BaCuInF7 [C2/c, No. 15]; r2SCAN meta-GGA; closest Cu–F contact distance 1.86 angstrom; closest In–F contact distance 2.02 angstrom; closest Ba–F contact distance 2.68 angstrom
TlCrTiCl6 [C2/c, No. 15]; r2SCAN+U+rVV10; closest Ti–Cl contact distance 2.36 angstrom; closest Cr–Cl contact distance 2.39 angstrom; closest Tl–Cl contact distance 3.14 angstrom
Mn2Al3 [P-1]; r2SCAN meta-GGA; closest Mn–Al contact distance 2.59 angstrom; closest Al–Al contact distance 2.67 angstrom
Ag3Pd3Se8 [R-3m, No. 166]; r2SCAN meta-GGA; closest Pd–Se contact distance 2.53 angstrom; closest Ag–Se contact distance 2.59 angstrom